ordered Cd<sub>0.2</sub>Zn<sub>0.8</sub>O (space group Cmc2<sub>1</sub>) by HSE06+D3 -> magnetic moment 0.00 μB/atom
In<sub>7</sub>Ga<sub>24</sub>AsO<sub>48</sub> (space group Cm) by B3LYP -> magnetic moment 0.00 μB/atom
Sr2CuAl7 (space group P-4m2) by DFT (r2SCAN) -> magnetic moment 0.00 μB/atom
NdRh₂Si₂ (space group I4/mmm) by DFT (r2SCAN) (remark: 4f moments left out) -> magnetic moment 0.00 μB/atom
AuCu3-type TmPt<sub>3</sub> by DFT (r2SCAN) (remark: 4f moments left out) -> magnetic moment 0.00 μB/atom
AlGeP (space group Imm2) by r²SCAN+rVV10 -> magnetic moment 0.00 μB/atom
Ta<sub>3</sub>GaB (space group Cmcm) by DFT (r2SCAN) -> magnetic moment 0.00 μB/atom
sodium zinc orthosilicate (Na<sub>2</sub>ZnSiO<sub>4</sub>) (space group Pc) by r²SCAN+rVV10 -> magnetic moment 0.00 μB/atom
KYRuH6 (space group F-43m) by DFT (r2SCAN) -> magnetic moment 0.00 μB/atom
AgCu<sub>3</sub>In<sub>4</sub>Se<sub>8</sub> (space group P1) by r²SCAN+rVV10 -> magnetic moment 0.00 μB/atom
Ge<sub>3</sub>P<sub>4</sub> (space group P-43m) by r²SCAN+rVV10 -> magnetic moment 0.00 μB/atom
RbAg<sub>3</sub>Te<sub>2</sub> (space group C2/m) by r²SCAN+rVV10 -> magnetic moment 0.00 μB/atom
Bi<sub>2</sub>SeS<sub>2</sub> (space group R-3m) by hybrid DFT (HSE06) -> magnetic moment 0.00 μB/atom
Ca<sub>2</sub>NbO<sub>4</sub>Cl (space group Pbcm) by DFT (r2SCAN) -> magnetic moment 0.00 μB/atom
Zr<sub>4</sub>MnCu (space group P4/mcc) by DFT (r2SCAN) -> magnetic moment 0.00 μB/atom
BaPd(SeO<sub>3</sub>)<sub>2</sub> (space group C2/c) by r²SCAN+rVV10 -> magnetic moment 0.00 μB/atom